With r²SCAN+rVV10, we obtain for NbTaSe<sub>4</sub> (space group P-6m2) a max. atomic moment of 0.54 μB, a magnetization of 0.15 T, a magnitude of the spin polarisation P at the Fermi energy of 47 % and a min(E<sub>non</sub>-FM) − E<sub>FM</sub> of 2 meV per magnetic atom.